First-principles data

* HfO2 (Pca21, #29), aluminum substituting for hafnium complexed with silicon substituting for hafnium, lowest-energy configuration for each charge state: hybrid DFT (HSE06) (remark: not checked against measurements) P_min (q = -3, EF at VBM), lowest principal value of the elastic dipole tensor Pij (P > 0 for expansion) 2.6 eV, median eigenvalue of Pij for q = -3 and EF = Ev (positive = lattice expansion) 14.0 eV, maximum eigenvalue of the elastic dipole tensor Pij for q = -3 and EF = E_VBM (positive = expansive) 24.2 eV
* 4H-SiC (P63mc), Sc on Si's site next to Si on C's site, in its lowest form at each charge: DFT (r2SCAN) (remark: not checked against measurements) P_min (q = +3, EF at VBM), lowest principal value of the elastic dipole tensor Pij (P > 0 for expansion) 4.9 eV, median eigenvalue of Pij for q = +3 and EF = Ev (positive = lattice expansion) 18.5 eV, maximum eigenvalue of the elastic dipole tensor Pij for q = +3 and EF = E_VBM (positive = expansive) 25.2 eV